DFT results

We ran r2SCAN on the Al$_5$AuPtSr (100) surface in Imm2, #44 (6.2 Å thick) and found that its average nearest-neighbor distance ⟨d$_{NN}$⟩ is 2.597 Å, its slab thickness between the outermost nuclei is 4.250 Å and its shortest interatomic distance is 2.416 Å.

We ran r2SCAN on the Bi$_2$La$_4$AsN$_2$ (010) surface in C2/m, #12 (4.2 Å thick) and found that its average nearest-neighbor distance ⟨d$_{NN}$⟩ is 2.449 Å, its slab thickness between the outermost nuclei is 4.412 Å and its shortest interatomic distance is 2.134 Å.

When a sheet of N2SI2 in P21/c (2 layers) is calculated with r²SCAN+D3(BJ), the average nearest-neighbor distance ⟨d$_{NN}$⟩ is 1.754 Å, the thickness between the outermost atoms is 4.064 Å and the average layer spacing d$_{avg}$ is 3.665 Å.

When a thin film exposing the (10-10) face of Al$_3$CoNb$_2$ (~13 Å thick, indexed on the ordered crystal's axes, outermost Al replaced by Ru) is calculated with PBEsol, the average nearest-neighbor distance ⟨d$_{NN}$⟩ is 2.529 Å, the thickness between the outermost atoms is 11.77 Å and the d$_{NN}$ between a substituted site and the rest of the film is 2.375 Å.

When the NiRhRu$_4$ (11-20) surface in P3m1, #156 (8.0 Å thick) is calculated with r2SCAN, the average nearest-neighbor distance ⟨d$_{NN}$⟩ is 2.512 Å, the slab thickness between the outermost nuclei is 6.604 Å and the shortest interatomic distance is 2.362 Å.

We ran r2SCAN on the (101) surface of Sc5Au4In in P4/mmm (13.2 Å film) and found that its average nearest-neighbor distance ⟨d$_{NN}$⟩ is 2.850 Å, its slab thickness between the outermost nuclei is 12.24 Å and its shortest interatomic distance is 2.724 Å.

We ran PBEsol on the InCuGd (10-10) surface in P-62m, #189 (12.8 Å thick) and found that its average nearest-neighbor distance ⟨d$_{NN}$⟩ is 2.789 Å, its slab thickness between the outermost nuclei is 11.37 Å and its shortest interatomic distance is 2.703 Å.

When the SnAl$_2$Sr$_3$Ge (100) surface in Imm2, #44 (8.7 Å thick) is calculated with r2SCAN, the average nearest-neighbor distance ⟨d$_{NN}$⟩ is 2.887 Å, the slab thickness between the outermost nuclei is 7.764 Å and the shortest interatomic distance is 2.413 Å.